DFT results

When Ge–Si bond oxidation by peracetic acid in water (GeH<sub>2</sub>(OH)–SiH<sub>3</sub> cluster model of SiGe) (3 extra explicit H2O, [etchant] = 1 M, multistep oxidation pathway) is calculated with B3LYP-D4/C-PCM (remark: this method missed its lab check; ωB97M-V's barriers for Ge and SiGe are far above those from measured etch rates), the Gibbs energy rise at 25 °C (between the two points that set ωB97M-V's barrier) is 63.7 kJ/mol. When the aqueous cleavage of the Si-Si bond of Si(BH3⁻)(SiH3)(OH)-SiH3 (a cluster model of silicon with boron) by F⁻ (3 further explicit waters, etchant at 1 mol/L, direct path with no adduct) is calculated with B3LYP-D4/C-PCM (remark: this method missed its lab check; continuum solvation is poor at so high a charge), the Gibbs energy rise at 25 °C (between the two points that set ωB97M-V's barrier) is 103.3 kJ/mol. We ran B3LYP-D4/C-PCM on aqueous Si-O bond rupture in the Si(NH<sub>2</sub>)<sub>2</sub>(OH)-OSiH<sub>3</sub> cluster model of Si oxynitride with HF as the etching species (3 extra explicit H2O, [etchant] = 1 M, associative pathway) (remark: this method missed its lab check; probably overstates the barrier, as another protonated group would leave first) and found that its Gibbs energy rise at 25 °C (between the two points that set ωB97M-V's barrier) is 67.0 kJ/mol. When the aqueous oxidation of the Si-H bond of Si(SiH3)2F-H (a cluster model of silicon) by H2O2 with HF (3 further explicit waters, etchant at 1 mol/L, its parts already together, one-step oxidation) is calculated with B3LYP-D4/C-PCM (remark: this method missed its lab check), the Gibbs energy rise at 25 °C (between the two points that set ωB97M-V's barrier) is 89.4 kJ/mol. When F⁻-mediated hydrolysis of the Si–O linkage in the SiO<sub>2</sub> model compound Si(OH)<sub>3</sub>-OSiH<sub>3</sub> under aqueous conditions (3 extra explicit H2O, [etchant] = 1 M, associative pathway) is calculated with B3LYP-D4/C-PCM (remark: this method missed its lab check), the Gibbs energy rise at 25 °C (between the two points that set ωB97M-V's barrier) is 72.8 kJ/mol. We ran B3LYP-D4/C-PCM on Si-C cleavage by HF<sub>2</sub>⁻(aq) in Si(OH)<sub>3</sub>-CH<sub>2</sub>SiH<sub>3</sub> (cluster model for SiC or SiCO) (no further explicit waters, etchant at 1 mol/L, associative path) (remark: this method missed its lab check; B3LYP-D4 and ωB97M-V disagree, so the saddle may be misplaced; with so few waters the separated reactants lie too high, so the etchant seems too reactive) and found that its Gibbs energy rise at 25 °C (between the two points that set ωB97M-V's barrier) is 152.9 kJ/mol. When the aqueous oxidation of the Ge-Si bond of GeH(SiH3)2-SiH3 (a cluster model of SiGe) by H2O2 (3 further explicit waters, etchant at 1 mol/L, one-step oxidation) is calculated with B3LYP-D4/C-PCM (remark: this method missed its lab check; ωB97M-V's barriers for Ge and SiGe are far above those from measured etch rates), the Gibbs energy rise at 25 °C (between the two points that set ωB97M-V's barrier) is 128.4 kJ/mol. We ran B3LYP-D4/C-PCM on the aqueous cleavage of the Si-N bond of Si(NH2)3-NHSiH3 (a cluster model of silicon nitride) by water (helped by acetic acid) (3 extra explicit H2O, [etchant] = 1 M, associative pathway) (remark: this method missed its lab check; ωB97M-V's Si-N barriers are far below those from measured etch rates) and found that its Gibbs energy rise at 25 °C (between the two points that set ωB97M-V's barrier) is 24.0 kJ/mol. We ran B3LYP-D4/C-PCM on hydrolytic cleavage of the silicon–oxygen bond of the SiO<sub>2</sub> model compound Si(OSiH<sub>3</sub>)<sub>3</sub>-OH facilitated by aqueous H<sub>3</sub>PO<sub>4</sub> (3 extra explicit H2O, [etchant] = 1 M, associative pathway) (remark: this method missed its lab check) and found that its Gibbs energy rise at 25 °C (between the two points that set ωB97M-V's barrier) is 81.1 kJ/mol. We ran B3LYP-D4/C-PCM on hydrolytic Si–N scission by liquid H2O in a Si(NH<sub>2</sub>)<sub>2</sub>F-NHSiH<sub>3</sub> cluster representing silicon nitride (1 further explicit water, in pure water, associative path) (remark: this method missed its lab check; ωB97M-V's Si-N barriers are far below those from measured etch rates) and found that its Gibbs energy rise at 25 °C (between the two points that set ωB97M-V's barrier) is 75.5 kJ/mol. We ran B3LYP-D4/C-PCM on the aqueous cleavage of the Ge-Si bond of Ge(OSiH3)3-SiH3 (a cluster model of SiGe under its native oxide) by HF (reactants plus 3 explicit H2O, etchant conc. 1 M, direct non-adduct route) (remark: this method missed its lab check; ωB97M-V's barriers for Ge and SiGe are far above those from measured etch rates) and found that its Gibbs energy rise at 25 °C (between the two points that set ωB97M-V's barrier) is 207.5 kJ/mol. We ran B3LYP-D4/C-PCM on Ga-P bond oxidation by H<sub>2</sub>O<sub>2</sub> + H<sub>3</sub>O⁺ (aqueous, Ga(OH)<sub>2</sub>(H<sub>2</sub>O)-PH<sub>2</sub> cluster as a model for GaP) (+3 explicit H2O, [preassociated etchant] = 1 M, stepwise oxidation) (remark: this method missed its lab check; the metal has fewer neighbors than in many solids, so may react far more easily than its film; the metal may hold too few waters; ωB97M-V's barriers on metals are below measured ones) and found that its Gibbs energy rise at 25 °C (between the two points that set ωB97M-V's barrier) is 79.9 kJ/mol. When the breaking of the Ga-Sb bond in a cluster model of GaSb, Ga(OH)<sub>2</sub>(H<sub>2</sub>O)-SbH<sub>2</sub>, on reaction with H<sub>3</sub>PO<sub>4</sub> in the aqueous phase (pathway with the entering group first bound to the metal, at 1 M etchant with 3 more explicit waters) is calculated with B3LYP-D4/C-PCM (remark: this method missed its lab check; the metal has fewer neighbors than in many solids, so may react far more easily than its film; the metal may hold too few waters; ωB97M-V's barriers on metals are below measured ones), the Gibbs energy rise at 25 °C (between the two points that set ωB97M-V's barrier) is 91.9 kJ/mol. When the aqueous cleavage of the Si-N bond of SiF3-NHSiH3 (a cluster model of silicon nitride) by acetic acid (3 extra explicit H2O, [etchant] = 1 M, associative pathway) is calculated with B3LYP-D4/C-PCM (remark: this method missed its lab check; ωB97M-V's Si-N barriers are far below those from measured etch rates), the Gibbs energy rise at 25 °C (between the two points that set ωB97M-V's barrier) is 47.3 kJ/mol. We ran B3LYP-D4/C-PCM on the breaking of the silicon-silicon bond in Si(SiH<sub>3</sub>)<sub>2</sub>(OH)-SiH<sub>3</sub> (a molecular model of silicon) by liquid water (in neat water with 4 additional explicit waters, associative route) (remark: this method missed its lab check) and found that its Gibbs energy rise at 25 °C (between the two points that set ωB97M-V's barrier) is 118.0 kJ/mol. We ran B3LYP-D4/C-PCM on the aqueous reaction Si(NHSiH<sub>3</sub>)(NH<sub>2</sub>)<sub>2</sub>-NH<sub>2</sub> + HF<sub>2</sub>⁻ (Si–N scission, SiN_x cluster model) (3 extra explicit H2O, [etchant] = 1 M, associative pathway) (remark: this method missed its lab check; ωB97M-V's Si-N barriers are far below those from measured etch rates) and found that its Gibbs energy rise at 25 °C (between the two points that set ωB97M-V's barrier) is 36.3 kJ/mol. We ran B3LYP-D4/C-PCM on the aqueous cleavage of the Y-O bond of Y(OH)2(H2O)-OY(OH)2(H2O) (a cluster model of Y2O3) by water (3 further explicit waters, in pure water, hydrolysis) (remark: this method missed its lab check; rough, as its top isn't a saddle; the metal has fewer neighbors than in many solids, so may react far more easily than its film; the metal may hold too few waters; ωB97M-V's barriers on metals are below measured ones; forms with a further bridge, which can be much lower, were left out) and found that its Gibbs energy rise at 25 °C (between the two points that set ωB97M-V's barrier) is 25.9 kJ/mol. We ran B3LYP-D4/C-PCM on the breaking of the Si-O bond in a cluster model of SiO<sub>2</sub>, Si(OSiH<sub>3</sub>)<sub>3</sub>-OH, on reaction with H<sub>2</sub>SO<sub>4</sub> in the aqueous phase (3 more waters included explicitly, 1 mol dm⁻³ etchant with its components already associated, proceeds associatively) (remark: this method missed its lab check) and found that its Gibbs energy rise at 25 °C (between the two points that set ωB97M-V's barrier) is 69.6 kJ/mol. We ran B3LYP-D4/C-PCM on the aqueous cleavage of the Si-H bond of Si(BH3⁻)(SiH3)(OH)-H (a cluster model of silicon with boron) by OH⁻ (3 extra explicit H2O, [etchant] = 1 M, associative pathway) (remark: this method missed its lab check; continuum solvation is poor at so high a charge) and found that its Gibbs energy rise at 25 °C (between the two points that set ωB97M-V's barrier) is 96.5 kJ/mol. We ran B3LYP-D4/C-PCM on the breaking of the Ga-Sb bond in a cluster model of GaSb, Ga(OH)<sub>2</sub>(H<sub>2</sub>O)-SbH<sub>2</sub>, on reaction with HCl in the aqueous phase (with 3 extra waters treated explicitly, 1 mol L⁻¹ preassembled etchant, metal first coordinates the incoming group) (remark: this method missed its lab check; the metal has fewer neighbors than in many solids, so may react far more easily than its film; the metal may hold too few waters; ωB97M-V's barriers on metals are below measured ones) and found that its Gibbs energy rise at 25 °C (between the two points that set ωB97M-V's barrier) is 99.5 kJ/mol. We ran B3LYP-D4/C-PCM on the aqueous cleavage of the Si-N bond of Si(OH)3-NHSi(CH3)3 (a cluster model of SiCN) by H3PO4 (3 further explicit waters, etchant at 1 mol/L, associative path) (remark: this method missed its lab check; ωB97M-V's Si-N barriers are far below those from measured etch rates) and found that its Gibbs energy rise at 25 °C (between the two points that set ωB97M-V's barrier) is 16.6 kJ/mol. We ran B3LYP-D4/C-PCM on the aqueous cleavage of the B-N bond of B(OH)2-NHBH2 (a cluster model of boron nitride) by HF with H3O⁺ (3 more waters included explicitly, 1 mol dm⁻³ etchant with its components already associated, proceeds associatively) (remark: this method missed its lab check) and found that its Gibbs energy rise at 25 °C (between the two points that set ωB97M-V's barrier) is 61.8 kJ/mol. When acid hydrolysis of the Si–Ge bond in the SiGe cluster model Si(GeH<sub>3</sub>)(OH)<sub>2</sub>-GeH<sub>3</sub> by aqueous H<sub>3</sub>O⁺ (reactants plus 3 explicit H2O, etchant conc. 1 M, direct non-adduct route) is calculated with B3LYP-D4/C-PCM (remark: this method missed its lab check; probably too high, as the hydronium must stay beside the bond; ωB97M-V's barriers for Ge and SiGe are far above those from measured etch rates), the Gibbs energy rise at 25 °C (between the two points that set ωB97M-V's barrier) is 133.0 kJ/mol. We ran B3LYP-D4/C-PCM on the aqueous cleavage of the Si-As bond of SiH2(OH)-AsH2 (a cluster model of arsenic-doped silicon) by OH⁻ (3 further explicit waters, etchant at 1 mol/L, associative path) (remark: this method missed its lab check) and found that its Gibbs energy rise at 25 °C (between the two points that set ωB97M-V's barrier) is 61.0 kJ/mol.